Calculated properties

AlN, Li-Hf pair (LiAl–HfAl), charge 0, spin 1/2, about C1 symmetry, nucleus: N with 4 Al at 1.88 to 1.90 Å, 2.91 Å from the atom with the most spin by PBEsol on HSE06 geometries -> ¹⁴N Fermi contact hyperfine constant 1.82 MHz, ¹⁴N anisotropic hyperfine constant b (A∥ = a + 2b) 2.56 MHz, N↑ − N↓ in the atom's Voronoi cell 0.048 electrons
h-BN in P6_3/mmc, vacancy-Mg pair (VN–MgB), at the measured lattice, charge -1, spin 1/2, about Cs symmetry, nucleus: N with 3 B at 1.47 Å and 1 Mg at 2.34 Å, 4.09 Å from the atom with the most spin by DD-PBE0 on HSE06 geometries -> ¹⁴N Fermi contact hyperfine constant 3.74 MHz, ¹⁴N anisotropic hyperfine constant b (A∥ = a + 2b) 0.57 MHz, ¹⁴N quadrupole coupling constant e²qQ/h 0.15 MHz, N↑ − N↓ in the atom's Voronoi cell 0.010 electrons